DFT results

When monoclinic K3NaFeCl6 in No. 15 is calculated with HSE, the theoretical band gap is 3.92 eV.

We ran r²SCAN on rhombohedral Y2Rh3Si in No. 166 and found that its resistivity times mean free path along worst axis is 19.8 ×10⁻¹⁶ Ω m².

When trigonal AgNi2S3 in No. 164 is calculated with r²SCAN, the resistivity times mean free path along worst axis is 744 ×10⁻¹⁶ Ω m².

We ran r²SCAN+U on NiSbO4 in Imma and found that its magnetic moment is 0.17 μB/atom.

When β-Li3TaO4 is calculated with r²SCAN shifted to the HSE06 gap, the onset of direct absorption at 1 per μm is 6.42 eV, the theoretical onset above band gap is 0.17 eV, the onset of direct absorption at 10 per μm is 6.56 eV, the direct absorption at 589 nm is 0.00 per μm and the efficiency of an ideal solar cell 0.5 μm thick by direct absorption is 0.0 %.

When ScPd9Sb2 in P4/mmm is calculated with r²SCAN, the volume is 16.0 Å³/atom.

When Bi2CdS4 in C2/m is calculated with r²SCAN+rVV10, the gap slope with pressure is -47.1 meV/GPa, the theoretical gap slope with log volume is 1.90 eV, the theoretical least direct gap slope with log volume is 2.17 eV and the hydrostatic bulk modulus is 40.3 GPa.

When In3NpBr7 in Cm is calculated with r²SCAN+rVV10, the nearest neighbours (Np–Br) is 2.76 Å and the nearest neighbours (In–Br) is 2.97 Å.